## amorphous In-Ga-Zn oxide (In:Ga:Zn = 2:1:1), In atom (bonded to 5 O at 2.04 to 2.17 Å), defect-free, quenched sample 2
HSE06 on r²SCAN geometries results
remark: such values missed their lab check, which had only other elements; a learned potential made the glass
nuclear quadrupole interaction constant C_Q(¹¹⁵In): 235 MHz

## non-crystalline InGaZnO4, In atom (bonded to 6 O; 3.59 Å from the defect) at an O vacancy (charge +2; the missing O was bonded to 1 In, 1 Ga and 2 Zn; nearest metals Zn at 2.2 Å, Zn at 2.4 Å, In at 2.4 Å, Ga at 3.0 Å and In at 3.6 Å)
LAK on r²SCAN geometries results
remark: such values missed their lab check, which had only other elements; a learned potential made the glass; includes a lasting rearrangement of the glass
nuclear quadrupole interaction constant C_Q(¹¹⁵In): -235 MHz

## a-In-Ga-O (cation ratio In:Ga = 2:1), In atom (with a share of the trapped electrons; neighbours O at 2.17, 2.19, 2.22 and 2.29 Å; nearest metal In at 2.97 Å; 3.59 Å from the defect) at interstitial H (charge -1; as a hydroxyl; nearest metals In at 2.4 Å, In at 2.6 Å, In at 2.7 Å, In at 2.8 Å and Ga at 3.1 Å)
HSE06 on r²SCAN geometries results
remark: such values missed their lab check, which had only other elements; a learned potential made the glass; metals trap two of the electrons, and in HSE06 such forms are almost never as stable as charge +1; the sign means little, as η is near 1
nuclear quadrupole interaction constant C_Q(¹¹⁵In): 109 MHz
EFG tensor asymmetry: 0.91

## In-Ga-Zn oxide (amorphous, 5:1:3 metal atomic ratio), In atom (bonded to 6 O at 2.10 to 2.52 Å), defect-free, quenched sample 1
DFT-r2SCAN results
remark: such values missed their lab check, which had only other elements; a learned potential made the glass
nuclear quadrupole interaction constant C_Q(¹¹⁵In): 259 MHz
EFG tensor asymmetry: 0.58

## a-In-Ga-O (cation ratio In:Ga = 3:1), In atom (bonded to 6 O; 3.31 Å from the defect) at interstitial H (charge -1; as a hydroxyl; nearest metals In at 2.6 Å, In at 2.6 Å, In at 3.2 Å, Ga at 3.2 Å and In at 3.3 Å)
HSE06 on r²SCAN geometries results
remark: such values missed their lab check, which had only other elements; a learned potential made the glass; it may ionize in a larger cell; metals trap two of the electrons, and in HSE06 such forms are almost never as stable as charge +1
nuclear quadrupole interaction constant C_Q(¹¹⁵In): 156 MHz

## In-Ga-Zn oxide (amorphous, 4:2:3 metal atomic ratio), In atom (bonded to 6 O; 3.50 Å from the defect) at interstitial H (charge -1; as a hydroxyl; nearest metals Ga at 2.3 Å, Zn at 2.5 Å, Zn at 2.5 Å, Zn at 2.5 Å and Ga at 2.6 Å)
LAK on r²SCAN geometries results
remark: such values missed their lab check, which had only other elements; a learned potential made the glass; it may ionize in a larger cell; metals trap two of the electrons, and in HSE06 such forms are almost never as stable as charge +1
nuclear quadrupole interaction constant C_Q(¹¹⁵In): -219 MHz